First-principles data

tetragonal Mg5 Se4 Te1 [I4/m, tetragonal] / PET-OMAD-S+D3(BJ) (machine-learned potential) / cell volume per atom 20.4 Å3/atom
monoclinic S8 Sn2 Ti1 V1 [P2/m, monoclinic], +2% biaxial strain in the (001) plane, other dimensions held / PBEsol+DMFT / maximum PM-phase persistent d-shell moment 0.909 μ_B / maximum equal-time d-shell moment 1.870 μ_B / mass enhancement factor 1.778
tetragonal Au1 In1 Pd2 [P4/mmm, tetragonal] / PET-OMat-S (machine-learned potential) / bulk modulus B0 136 GPa
orthorhombic perovskite LaInO₃, +2.4% biaxial strain in the (001) plane / PET-OMAD-S (machine-learned potential) / total energy per atom referenced to zero strain 9.724 meV/atom / average in-plane normal stress (+ tensile, − compressive) 4.233 GPa
TlKIn2O2 [Cm], at 6 GPa / HSE / density of states N(E) averaged over approximately EF ± 0.2 eV 0.054 states/eV per atom
HfV2Ta6C6 [Immm] / GGA-PBEsol / cell volume per atom 12.4 Å3/atom
triclinic C₁₄H₈Hg₂I₄S₆ [P1̄, triclinic] / r2SCAN+D3(BJ) (remark: doubtful) / harmonic average of the effective mass of holes over crystal directions 2.043 m_e
wurtzite BeO, +5.4% shear strain between [11-20] and [1-100] / DFT-LDA / theoretical bandgap 7.50 eV [observed: unstrained BeO (P63mc): band gap = 10.6 eV]